First-principles data

[HSE06] KLiCu₂Cl₄ [I222, No. 23], (001) slab, 4.0 Å slab: theoretical bandgap energy = 4.3 eV